Crystal  Space group  System  Method  Remark  Ionization energy [eV]
SnGeSe4  -  two-dimensional (2D) nanosheet  DFT (PBEsol)  -  5.75
Ag2MgGeS4 (100) surface  I-4, #82  t_film = 14.1 Å  r2SCAN+rVV10  -  6.29
Au3TlO6  C2/m, #12  two-dimensional (2D) nanosheet, 2 monolayers  rVV10  -  6.80
double perovskite NiMnIn2O6 (010) surface  -  t_film = 8.0 Å  r2SCAN+rVV10  -  6.16
AuSrP (11-20) surface  P6_3/mmc, #194  t_film = 8.6 Å  DFT (LDA)  -  3.84
Ba2Se3 (010) surface  P-1, #2  t_film = 14.7 Å  TASK  -  3.41
Ga3Al2PSb4  R3m  (11-20) surface, 4.2 Å film  AM05  -  4.93
In2AlSe3  P1, #1  two-dimensional (2D) nanosheet, 1L  HSE06+D3  -  6.48
K5RbP2 (11-20) surface  P3m1, #156  t_film = 5.7 Å  HISS  -  2.09
Pb6STe5  P-3m1  (10-10) surface, 11.7 Å film  DFT (r2SCAN)  -  4.77
ScSeS (100) surface  P-1, #2  t_film = 14.9 Å  DFT (r2SCAN)  -  4.82
LaPTe  -  (010) surface slab, around 8 Å in thickness, indices relative to the ordered structure's axes, outermost Te exchanged for Se  SCAN+rVV10  -  4.19
Ag2S3 (100) surface  Fdd2, #43  t_film = 12.0 Å  hybrid DFT (HSE06)  -  6.06
HPbOI  -  two-dimensional (2D) nanosheet  DFT (PBEsol)  -  5.70
Zn2Hg2CdSe5 (100) surface  Imm2, #44  t_film = 8.3 Å  DFT (PBEsol)  -  5.35
HfO2 (100) surface  Pmn2_1, #31  t_film = 3.4 Å  MS1  -  7.32
GaInNAs (010) surface  Cm, #8  t_film = 7.4 Å  HSE12s  doubtful: this k-mesh is coarse for a metal  4.85
Zn3Be2SSe4 (010) surface  Cm, #8  t_film = 3.8 Å  HISS  -  7.04
ZrHf2S2Se4  C2/m, #12  two-dimensional (2D) nanosheet, 2 monolayers  vdW-DF-C09  -  5.76
Cd3Mg2STe4 (100) surface  Imm2, #44  t_film = 4.5 Å  hybrid DFT (HSE06)  -  6.29
WZn2O4 (001) surface  C2/c, #15  t_film = 10.8 Å  hybrid DFT (HSE06)  doubtful: this method may have relaxed the cell to another structure than the given one  5.12
NiRb4O4 (010) surface  C2/m, #12  t_film = 6.3 Å  r2SCAN+rVV10  -  1.30
Al5P3As2  -  (010) film, about 8 Å thick ({110} on the underlying cubic axes), with N for the outermost As  HISS  -  5.93
IrYCa  -  (110) surface slab, ~7 Å thick  DFT (PBEsol)  -  3.19
post-perovskite MgGeO3 (110) surface  -  t_film = 10.8 Å  DFT (PBEsol)  -  6.45
ULiN2 (001) surface  I4_1/amd, #141  t_film = 8.3 Å  DFT (r2SCAN)  -  2.16
ZnHg2S3 (100) surface  Cmc2_1, #36  t_film = 18.1 Å  DFT (r2SCAN)  -  5.92
Na2UO4  Pbam  (100) surface, 14.2 Å film  r2SCAN+D3(BJ)+SOC  -  5.65
PbIn2F4  -  two-dimensional (2D) nanosheet  hybrid DFT (HSE06)  -  5.67
HgCd4S4Se (11-20) surface  R3m, #160  t_film = 6.2 Å  DFT (r2SCAN)  -  5.97
SrH4N2  I41/amd  (001) surface, 13.6 Å film  hybrid DFT (HSE06)  -  4.77
Be2MgS3 (010) surface  Cc, #9  t_film = 5.5 Å  DFT (r2SCAN)  -  6.09